Computed values

We ran HISS + one-dimensional multiphonon theory with HSE06 coupling on the W_Hf defect in ordered Hf₀.₅Zr₀.₅O₂ (Pc, monoclinic) (net magnetization 1 μB (q = +1), 2 μB (q = 0)) (remark: other routes probably dominate; such values missed their lab check badly, and real capture can be far faster) and found that its electron-capture cross section of the +1 charge state at 300 K, direct multiphonon process is 1.7e-20 cm².

We ran r2SCAN + one-dimensional multiphonon theory with HSE06 coupling on Se on O's site in α-Al2O3 (R-3c) (net spin 0 μB at charge +2 and 1 μB at charge +1) (remark: one charge is never the lowest (negative U); a lower electronic state was found; one vibration describes it poorly; such values missed their lab check badly, and real capture can be far faster) and found that its hole capture cross section by direct multiphonon emission at 300 K for the defect in charge state +1 is 3.7e-18 cm².

When the Re_Si defect in c-Si (net magnetization 1 μB (q = 0), 0 μB (q = -1)) is calculated with r2SCAN + one-dimensional multiphonon theory with HSE06 coupling (remark: other routes probably dominate; such values missed their lab check badly, and real capture can be far faster), the electron-capture cross section of the 0 charge state at 300 K, direct multiphonon process is 8.3e-24 cm².

When N on Ge's site next to a vacancy of Ge in diamond-cubic Ge (Fd-3m) (net spin 1 μB at charge 0 and 0 μB at charge -1) is calculated with DD-r2SCAN + one-dimensional multiphonon theory with HSE06 coupling (remark: the spin is unsure; a lower electronic state was found; depends on the cell's size; from an extrapolated curve; near or past the s-wave limit, so it only shows fast capture; such values missed their lab check badly, and real capture can be far faster), the hole capture cross section by direct multiphonon emission at 300 K for the defect in charge state -1 is 2.3e-13 cm².

When the As_O defect in β-Ga₂O₃ (O site in a shell of 3 Ga, mean radius 1.87 Å, charge states +1 and 0 with net moments of 0 μB and 1 μB respectively, the 0 state being metastable) is calculated with HSE06 + one-dimensional multiphonon theory (remark: one charge is never the lowest (negative U); from an extrapolated curve; other routes probably dominate; such values missed their lab check badly, and real capture can be far faster), the electron-capture cross section of the +1 charge state at 300 K, direct multiphonon process is 3.1e-19 cm², the electron-capture cross section of the +1 charge state at 150 K, direct multiphonon process is 7.2e-21 cm², the electron-capture cross section of the +1 charge state at 450 K, direct multiphonon process is 2.1e-18 cm², the C_n (300 K, direct multiphonon capture, defect charge q = +1 before capture) is 7e-12 cm³/s and the activation energy of the electron capture cross-section near 300 K, charge state +1 is 0.14 eV.

When interstitial Au in 4H-SiC (P63mc) (net spin 1 μB at charge 0 and 0 μB at charge -1, in a metastable form at charge 0) is calculated with DD-r2SCAN + one-dimensional multiphonon theory with HSE06 coupling (remark: one charge is never the lowest (negative U); such values missed their lab check badly, and real capture can be far faster), the electron-capture cross section of the 0 charge state at 300 K, direct multiphonon process is 6.8e-17 cm².

We ran r2SCAN + one-dimensional multiphonon theory with HSE06 coupling on the Rhᵢ defect in β-Si₃N₄ (net magnetization 1 μB (q = +2), 2 μB (q = +1)) (remark: other routes probably dominate; such values missed their lab check badly, and real capture can be far faster) and found that its hole capture cross section by direct multiphonon emission at 300 K for the defect in charge state +1 is 3.1e-24 cm².

When the Sr_Hf defect in monoclinic HfO₂ (P2₁/c, monoclinic) (spin state with total moment 0 μB for defect charge 0 and 1 μB for defect charge -1, metastable form of the defect at charge 0) is calculated with DD-r2SCAN + one-dimensional multiphonon theory with HSE06 coupling (remark: one charge is never the lowest (negative U); the host also self-traps holes; other routes probably dominate; such values missed their lab check badly, and real capture can be far faster), the hole capture cross section by direct multiphonon emission at 300 K for the defect in charge state -1 is 5.4e-18 cm².